Computed values

WMoC [R3m]
functional: DFT (PBEsol)
density of states within about 0.2 eV of the Fermi level: 0.485 states/eV per atom
mean Fermi velocity: 5.866 10⁵ m/s
Drude plasma energy (mean over directions): 6.234 eV
Drude plasma energy (in the basal plane): 6.654 eV
Drude plasma energy (along c): 5.296 eV
resistivity times mean free path, ρλ (mean over directions): 8.315 10⁻¹⁶ Ω m²

cadmium mercury telluride CdHgTe2 [P4/mmm, #123], +0.75% axial strain in the [001] direction
functional: DFT (PBE)
density of states within about 0.2 eV of the Fermi level: 0.460 states/eV per atom

strontium cadmium iron oxide Sr2CdFeO4 [I4/mmm, #139], biaxially strained by -1.6% in the (100) plane
functional: BLYP
density of states within about 0.2 eV of the Fermi level: 0.527 states/eV per atom
spin polarisation near the Fermi level: -71.10 %
largest spin moment on one atom: 2.481 μB

θ-tantalum(III) nitride, biaxially strained by -1.5% in the (0001) plane
functional: DFT (PBE)
density of states within about 0.2 eV of the Fermi level: 0.032 states/eV per atom
energy relative to the unstrained cell: 12.56 meV/atom
mean in-plane stress, positive in tension: -12.78 GPa

calcium hafnium nickel carbide CaHfNi2C2 [P-4m2, #115], (001) plane strained biaxially by -3%, remaining dimensions unchanged
functional: DFT (PBE)
density of states within about 0.2 eV of the Fermi level: 0.421 states/eV per atom
energy relative to the unstrained cell: 35.44 meV/atom
mean in-plane stress, positive in tension: -13.77 GPa

WGeSi [I4mm], +2.25% biaxial strain in the (100) plane
functional: DFT (PBE)
density of states within about 0.2 eV of the Fermi level: 0.231 states/eV per atom
mean Fermi velocity: 4.617 10⁵ m/s

intermetallic MoNi [P-6m2, #187]
functional: DFT (LDA)
density of states within about 0.2 eV of the Fermi level: 0.928 states/eV per atom
mean Fermi velocity: 4.606 10⁵ m/s

CuSbCl2I2 [P3m1], at 3 GPa
functional: r2SCAN+D4
density of states within about 0.2 eV of the Fermi level: 0.555 states/eV per atom

thorium platinum silicide ThPt2Si2 [I4/mmm, #139], at the lattice parameters of ThNi2Si2
functional: DFT (PBEsol)
density of states within about 0.2 eV of the Fermi level: 0.496 states/eV per atom

intermetallic FeCo2Ni [P4mm, #99]
functional: revTPSS
density of states within about 0.2 eV of the Fermi level: 0.791 states/eV per atom
mean Fermi velocity: 3.569 10⁵ m/s
spin polarisation near the Fermi level: -61.36 %
largest spin moment on one atom: 2.654 μB

F1 Li2 N1 [P-6m2, #187], under 5 GPa
functional: DFT (PBE)
density of states within about 0.2 eV of the Fermi level: 0.100 states/eV per atom

FeSe [P4/nmm]
functional: rev-vdW-DF2
remark: doubtful
density of states within about 0.2 eV of the Fermi level: 0.752 states/eV per atom
mean Fermi velocity: 2.489 10⁵ m/s
energy relative to the P63/mmc structure: -162.3 meV/atom